Crystal & Symmetry & System & observed & Method & Calculated E$_{gap}$ [eV] \\
\hline
InAl3P4 & Cm & (010) surface, 3.9 Å film & - & HISS & 3.22 \\
sinoite (disilicon dinitride oxide) & - & - & - & LAK & 5.61 \\
tetragonal Se$_{2}$Zr$_{3}$(100) surface & I4/mmm & d$_{slab}$ = 5.5 Å & - & DFT (PBEsol) & 0.00 \\
Y4Ag4TeSe7 & P3m1 & - & - & HSE06 hybrid DFT & 1.76 \\
Ti2V2CN3 & R-3m & (11-20) surface, 4.4 Å film & - & DFT (PBEsol) & 0.00 \\
PbAt2 & R-3m & sheet, 3 layers & - & HSE06 hybrid DFT & 2.37 \\
trigonal Ag$_{3}$CuSe$_{8}$Y$_{4}$ & P3m1 & - & - & HSE06 hybrid DFT & 2.43 \\
tetragonal FeHf$_{4}$(100) surface & I4/m & d$_{slab}$ = 7.7 Å & - & MGGAC & 0.00 \\
Ba6Pd2Zn & P-31m & (11-20) surface, 11.8 Å film & - & HSE06 hybrid DFT & 0.00 \\
monoclinic Mn$_{2}$S$_{4}$Ti(110) surface & C2/m & d$_{slab}$ = 9.4 Å & - & HSE06 hybrid DFT & 0.00 \\
tetragonal HfRhScZn(110) surface & P4mm & d$_{slab}$ = 9.1 Å & - & HSE06 hybrid DFT & 0.00 \\
tetragonal RuV$_{8}$ & I4/mmm & - & - & WC & 0.00 \\
YNi2B2C & I4/mmm & (100) surface, 7.0 Å film & bulk YNi2B2C (I4/mmm): band gap = 0 eV (a metal, no gap) & DFT (PBEsol) & 0.00 \\
rhombohedral lithium azide (LiN$_{3}$) & R$\bar{3}$m & (11$\bar{2}$0)-oriented surface, d$_{slab}$ = 9.7 Å & - & r2SCAN meta-GGA & 3.96 \\
Ta5Nb4 & Fmmm & - & - & HSE06 hybrid DFT & 0.00 \\
orthorhombic Pt$_{4}$Ti & Imma & - & - & HISS & 0.00 \\